DFT results

(22-1) Sr29La2O32 surface (#12) / DFT (r2SCAN) / γ_surf 0.78 J m-2